Simulation summary

GaN (gallium(III) nitride), V_Ga-Zn_Ga complex, charge -1, spin 3/2, about C1 symmetry, nucleus: N with 3 Ga at 1.93 Å, 3.54 Å from the atom with the most spin by PBEsol on HSE06 geometries -> isotropic ¹⁴N hyperfine coupling a 7.74 MHz, axial ¹⁴N hyperfine coupling b (A∥ = a + 2b) 9.18 MHz, quadrupole coupling eQVzz/h of ¹⁴N 2.17 MHz, net spin on the atom (in its Voronoi cell) 0.614 electrons
beta-silicon nitride, O_i-Mg_Si complex, charge -1, spin 1/2, about Cs symmetry, nucleus: N with 3 Si at 1.74 Å, 2.97 Å from the atom with the most spin by PBEsol on HSE06 geometries -> isotropic ¹⁴N hyperfine coupling a 0.48 MHz, axial ¹⁴N hyperfine coupling b (A∥ = a + 2b) 1.29 MHz, quadrupole coupling eQVzz/h of ¹⁴N -2.22 MHz, net spin on the atom (in its Voronoi cell) 0.022 electrons
AlN (aluminum nitride), point defect Ir_Al, charge 0, spin 1, about C3v symmetry, nucleus: N with 3 Al at 1.90 Å and 1 Ir at 2.06 Å, 2.06 Å from the atom with the most spin by DD-PBE0 on HSE06 geometries -> isotropic ¹⁴N hyperfine coupling a -0.61 MHz, axial ¹⁴N hyperfine coupling b (A∥ = a + 2b) -0.81 MHz, quadrupole coupling eQVzz/h of ¹⁴N 3.18 MHz, net spin on the atom (in its Voronoi cell) 0.030 electrons
sinoite (disilicon dinitride oxide), O_N-B_Si complex, charge -1, spin 1/2, about C1 symmetry, nucleus: N with 1 B at 1.54 Å and 2 Si at 1.70 to 1.71 Å, 1.54 Å from the atom with the most spin by hybrid DFT (HSE06) (remark: this charge is never the stable one) -> isotropic ¹⁴N hyperfine coupling a 13.2 MHz, axial ¹⁴N hyperfine coupling b (A∥ = a + 2b) 2.52 MHz, quadrupole coupling eQVzz/h of ¹⁴N -2.09 MHz, field-gradient asymmetry η 0.31, net spin on the atom (in its Voronoi cell) 0.060 electrons, net s spin on the atom (in its PAW sphere) 0.004 electrons
BN (boron nitride) (space group F-43m, no. 216), V_B-S_N complex, charge -1, spin 1/2, about C3v symmetry, nucleus: N with 4 B at 1.55 to 1.60 Å, 4.81 Å from the atom with the most spin, mean of 3 alike by hybrid DFT (HSE06) -> isotropic ¹⁴N hyperfine coupling a 3.40 MHz, axial ¹⁴N hyperfine coupling b (A∥ = a + 2b) 0.80 MHz, quadrupole coupling eQVzz/h of ¹⁴N -0.25 MHz, field-gradient asymmetry η 0.03, net spin on the atom (in its Voronoi cell) 0.013 electrons, net s spin on the atom (in its PAW sphere) 0.001 electrons
monoclinic hafnia (space group P21/c, no. 14), Li_i-N_O complex, charge +1, spin 1/2, on the O site with 3 Hf at a mean 2.08 Å, about C1 symmetry, nucleus: N with 1 Li at 2.11 Å and 3 Hf at 2.14 to 2.22 Å, part of the defect and with the most spin by r2SCAN on HSE06 geometries (remark: this charge is never the stable one; in a test radical the isotropic part was over 25% off the all-electron value) -> isotropic ¹⁴N hyperfine coupling a 43.5 MHz, axial ¹⁴N hyperfine coupling b (A∥ = a + 2b) 36.7 MHz